orthorhombic MoNb (Cmmm), (100) biaxial strain, ε = +3% / DFT (r2SCAN) / lowest Γ-point phonon frequency excluding acoustic modes (imaginary reported as negative): 186.3 1/cm